DFT results

When TiHfMn4 (space group P-3m1) is calculated with SevenNet-0 (machine-learned potential), the second-order elastic constant C44 is 24.80 GPa, the Poisson's ratio from the Hill-averaged bulk and shear moduli is 0.417, the longitudinal acoustic velocity (polycrystalline average) is 4.961 km s⁻¹, the v_t (polycrystal) is 1.872 km s⁻¹ and the Debye temperature from elastic wave velocities is 265.9 K.